HSE06 with spin–orbit coupling predicts that AlxGa1−xN (x = 0.5625)/AlxGa1−xN (x = 0.75), coherently strained to (0001)-oriented Al0.75Ga0.25N has an E_c(Al0.75Ga0.25N) - E_c(Al0.5625Ga0.4375N) of 0.274 eV, a calculated E_g(Al0.5625Ga0.4375N) of 4.505 eV and a calculated E_g(Al0.75Ga0.25N) of 4.920 eV.
r2SCAN+rVV10 with HSE06 band edges gives cubic CeO2(110) on cubic LaAlO3(110) an E_v(CeO2) - E_v(LaAlO3) of -0.44 eV and an E_c(CeO2) - E_c(LaAlO3) of -1.83 eV.
a dielectric-dependent hybrid with spin–orbit coupling predicts that BaZrxGe1−xO3 (x = 0.75)/SrZrxSn1−xO3 (x = 0.5), coherently strained to (001)-oriented SrZr0.5Sn0.5O3 has an E_v(BaZr0.75Ge0.25O3) - E_v(SrZr0.5Sn0.5O3) of 0.370 eV, a calculated E_g(BaZr0.75Ge0.25O3) of 5.492 eV and a calculated E_g(SrZr0.5Sn0.5O3) of 6.703 eV.
r2SCAN gives V3Si on a Si(110) substrate, with S segregated at the interface an interface energy per unit area of 0.60 J/m^2.
r2SCAN+rVV10 with HSE06 band edges predicts that tetragonal Sm2O2Te(103) on tetragonal AlInAs2(100) [zincblende (110)] (remark: 4f levels left out) has an E_v(Sm2O2Te) - E_v(AlInAs2) of -0.83 eV and an E_c(Sm2O2Te) - E_c(AlInAs2) of -0.20 eV.
a dielectric-dependent hybrid with spin–orbit coupling gives LaAlxLu1−xO3 (x = 0.5)/NaTaO3, coherently strained to (001)-oriented SrTiO3 (remark: this method failed a lab check: barrier for electrons) an E_c(NaTaO3) - E_c(LaAl0.5Lu0.5O3) of -2.617 eV.
r2SCAN+rVV10 predicts that hexagonal Zr5Al3C(10-10) with a monoclinic TaSe3(001) overlayer has a work of interfacial separation of 1.80 J/m^2, a shortest interatomic distance across the interface of 2.33 angstrom and a work function of TaSe3 minus that of Zr5Al3C of 0.93 eV.
r2SCAN+rVV10 predicts that tetragonal AlInP2(100) [zincblende (110)] with a Cu3Au-type PaIr3(110) overlayer has a shortest interatomic distance across the interface of 2.18 angstrom and an interface dipole Δ of -0.21 eV.
r2SCAN+rVV10 gives Pm-3m ScF3(110) on Aem2 Bi2TeO5(100) a work of interfacial separation of 1.00 J/m^2, a shortest interatomic distance across the interface of 2.15 angstrom and an interface dipole Δ of 2.90 eV.
r2SCAN+rVV10 with HSE06 band edges gives the TiN(001)–polar orthorhombic hafnia-structured ZrO2(110) interface a φ_Bn of 1.58 eV. Experiment gives TiN on ZrO2 a Schottky barrier for electrons of 2 eV (film, in ZrO2/SrO/ZrO2 capacitor stack, approximate, internal photoemission).
r2SCAN+rVV10 with HSE06 band edges predicts that the tetragonal CoPt(101)/rhombohedral CrBr3(0001) interface (remark: this method failed a lab check: a barrier's change between two metals on one substrate) has a φ_Bn of 0.67 eV and a φ_Bp of 2.33 eV.
r2SCAN+rVV10 with HSE06 band edges gives SiO2(101) (P41212) on orthorhombic CaBr2(110) an E_v(SiO2) - E_v(CaBr2) of -1.53 eV and an E_c(SiO2) - E_c(CaBr2) of 0.14 eV.
r2SCAN+rVV10 with HSE06 band edges predicts that the L12 Ni3Si(100)/orthorhombic MoO3(100) interface (remark: this method failed a lab check: a barrier's change between two metals on one substrate) has a φ_Bn of 0.22 eV and a φ_Bp of 2.98 eV.
r2SCAN gives Mg on an AlGaSb2(110) substrate an interface energy per unit area of 0.08 J/m^2.
r2SCAN+rVV10 with HSE06 band edges predicts that Ag(001) on Sr-ended SrHfO3(101) (orthorhombic perovskite structure) has a φ_Bn of 2.79 eV.
r2SCAN+rVV10 predicts that the TiN(001)–Mg2SiO4(100) interface (remark: this method failed a lab check: a work of adhesion's change between two substrates) has a work of separation (WoS) of 1.32 J/m^2, a metal–substrate work of adhesion W_a (not exceeding 2σ_metal) of 1.32 J/m^2 and a Young's contact angle of 105 degrees.
r2SCAN+rVV10 with HSE06 band edges predicts that P63/mcm Ti5Si3(10-10) on Fd-3m Ca2Nb2O7(110) (remark: this method failed a lab check: a barrier's change between two metals on one substrate) has a φ_Bn of 0.31 eV and a φ_Bp of 2.62 eV.
r2SCAN+rVV10 predicts that trigonal Ge2Sb2Te5(0001) with a bcc Nb(110) overlayer has a shortest interatomic distance across the interface of 2.71 angstrom and an interface dipole Δ of 0.39 eV.
r2SCAN+rVV10 gives orthorhombic Ta3N5(023) with a fcc Pt(100) overlayer (remark: this method failed a lab check: work of separation) a work of interfacial separation of 2.49 J/m^2.
r2SCAN+rVV10 predicts that rhombohedral LaCuO2(01-12) with a monoclinic CuAl(001) overlayer has a shortest interatomic distance across the interface of 1.78 angstrom and an interface dipole Δ of 1.47 eV.
r2SCAN+rVV10 with HSE06 band edges gives the C49 ZrSi2(010)/orthorhombic OsAs2(010) interface (remark: this method failed a lab check: a barrier's change between two metals on one substrate) a φ_Bn of 0.22 eV and a φ_Bp of 1.04 eV.
r2SCAN predicts that the a-Si2Sm2O7–GaN interface (remark: a learned potential made the glass) has a mass density of the insulator of 4.816 g/cm³ and an optical permittivity of the dielectric of 2.990.
r2SCAN+rVV10 predicts that P4/mmm PdHg(101) on P21/m V2O5(001) (remark: this method failed a lab check: work of separation) has a work of interfacial separation of 0.72 J/m^2.
r2SCAN+rVV10 with HSE06 band edges predicts that the hexagonal LaGa2(0001)/cubic AlP(110) interface (remark: this method failed a lab check: a barrier's change between two metals on one substrate) has a φ_Bn of 1.12 eV and a φ_Bp of 1.14 eV.